Calculated properties

diamond cubic Si, selenium-hydrogen pair (Se_Si–H_i), charge +1, C3v symmetry, local vibrational mode: the highest of 2, mainly a stretch of Si-H by r2SCAN meta-GGA => Δω_harm (H→D at the defect) -555.3 cm⁻¹, harmonic isotopic frequency ratio ω_H/ωD (D substituted for the H atom of the defect) 1.394, ²⁸Si→³⁰Si isotope shift of the harmonic frequency for one Si atom 1.51 Å from the defect's H -1.9 cm⁻¹
Ni(CO)2⁺ formation via neutral loss of C2H4 from Ni(C2H4)(CO)2⁺ in the gas phase by ωB97M-V//ωB97X-D3(BJ) (remark: not checked against measurements; far from the other functionals; the double hybrid and the other functionals disagree) => ΔE_diss(0 K) 1.22 eV
Mg-doped wurtzite ZnO with Mg on 16.7% of cation sites, (0001) film at -2% biaxial strain, one quasi-random Zn40Mg8O48 cell, single domain by r²SCAN+rVV10 => clamped-ion piezoelectric coefficient e33 -0.64 C m⁻², e33^int 1.75 C m⁻², clamped-ion elastic stiffness constant c33 338 GPa
electron-impact dissociative attachment of TeI2 gas forming TeI and I⁻ by r²SCAN-D4//ωB97X-D3(BJ) (remark: not checked against measurements) => thermodynamic energy threshold E_thr at 0 K -1.50 eV
interstitial F in a metal/insulator/metal stack of amorphous SiO2 between W(110) electrodes, with 1.8 more O per nm², 1.6 Å from the electrode's outer plane at interface 1, 8.8×10¹³ per cm² by r2SCAN meta-GGA (remark: one site in one model; only its sign was checked against measurements) => electron injection barrier shift (positive = EWF increase) 0.06 eV
Co interstitial in a-Si2N2O, charge +1, mean over cells by PBEsol on r²SCAN geometries (remark: not checked against measurements; a learned potential made the glass; the guest binds to a flaw of the glass in some cells) => Em for migration 10 Å away from the lowest-energy site 1.66 eV
O vacancy near the amorphous HfO2/amorphous InGaZn4O7 interface, 5.5 Å into the amorphous InGaZn4O7 from interface 1, at a site bonded to 1 In + 3 Zn by r2SCAN meta-GGA (remark: one site in one model; a metastable level in HSE06; the glass itself may hold the carrier; not converged with the cell's size; the same calculation in HSE06 missed its lab check) => +1/0 trap level above the valence band edge of amorphous InGaZn4O7 1.22 eV
hydrolytic cleavage of the germanium–oxygen bond of the GeO2 model compound Ge(OH)3-OGeH3 by H3O⁺ in aqueous acid, 3 further explicit waters, etchant at 1 mol/L, associative path by r²SCAN-D4/SMD//B3LYP-D4 (remark: this method missed its lab check; the change with temperature is unreliable; probably too high, as the hydronium must stay beside the bond) => lg(k/s⁻¹) per bond from Eyring theory at 80 °C and c(etchant) = 1 mol/L 4.3, lg(k/s⁻¹) per bond from Eyring theory at 160 °C and c(etchant) = 1 mol/L 3.7
bare tungsten(110), reaction Zr(NMe2)4 → C8H23N4Zr* + H* (by C-H scission; Zr(NMe2)4 = tetrakis(dimethylamido)zirconium), 1.13 nm² cell by r²SCAN+rVV10 => Bader charge of the reacting W atom at the transition state 0.18 e, Bader charge of the reacting C atom at the transition state 0.16 e, Bader charge of the reacting H atom at the transition state -0.16 e
bare molybdenum(110), reaction [C2H5O]* + MoO2Cl2 → Cl* + [C2H5O]MoO2Cl* at a full inhibitor layer of ethanol (bound by EtOH → C2H5O* + ½ H2; 5.9 per nm²), 1.54 nm² cell by r²SCAN+rVV10 (remark: not checked against measurements; from a constrained structure, not a true saddle; the top may be a constrained point on the way into the layer) => ETS relative to the separated reactants -0.74 eV
α-quartz SiO2, silicon vacancy (VSi), charge 0, atom: Si with 4 O at 1.61 to 1.68 Å, 1.4 Å from the defect by r2SCAN meta-GGA => ground-state Bader charge of Si 3.22 e, Δq_Bader(Si) relative to the pristine bulk -0.01 e
reaction Si3H8* + Cl* → SiH3SiH2SiH2* + HCl* on Si-terminated C54-TiSi2(111) precovered with 10.3 Cl per nm², 1.36 nm² cell by harmonic transition-state theory on optB88-vdW//rev-vdW-DF2 (remark: the same calculation in rev-vdW-DF2 missed its lab check on clean surfaces' barriers; the surface itself rearranges; the layer rearranges into a lower form than its reference; an adsorbed state may be short-lived; it may split as it lands; the layer has a lower arrangement that the search missed; the barrier may be too high, as the path starts above the reactants' lowest state; may include a further rebuilding of the surface) => common logarithm of the rate constant of the forward reaction in s⁻¹ per site, at 200 °C and unit coverages -19.7, common logarithm of the rate constant of the forward reaction in s⁻¹ per site, at 300 °C and unit coverages -14.4, common logarithm of the rate constant of the forward reaction in s⁻¹ per site, at 400 °C and unit coverages -10.7
OH-terminated amorphous HfO2 (6.7 OH nm⁻²), H2 adsorbed on a full inhibitor layer of bis(dimethylamino)dimethylsilane (bound by SiMe2(NMe2)2 + H* → SiC4H12N* + C2H7N; 1.7 per nm²), 1.19 nm² cell, gas at 10 Pa by transition-state theory on rev-vdW-DF2//r²SCAN+rVV10 (remark: r2SCAN+rVV10 missed its lab check on layers' densities and losses; one patch of a glass that a learned potential made) => base-10 logarithm of the equilibrium fractional coverage of the intact adsorbate at 250 °C, without reactions -7.0
bare ruthenium(0001), dicarbonyl(cyclopentadienyl)(ethyl)ruthenium adsorbed on a full inhibitor layer of aniline (bound by aniline → C6H6N* + ½ H2; 1.9 per nm²), 1.57 nm² cell by r²SCAN+rVV10 (remark: not checked against measurements) => molecular E_ads, negative for exothermic adsorption -1.94 eV
GB diffusion of S in the Σ5 (210)[001] symmetric tilt GB of fcc Ag by RPBE (remark: the same calculation in r2SCAN missed its lab check) => Em(S_i) along [1-20], interstitial or interstitialcy 0.26 eV
tetragonal Zr2Al (I4/mcm), r2SCAN structure by r2SCAN meta-GGA => ⟨vF⟩ 3.71 ×10⁵ m/s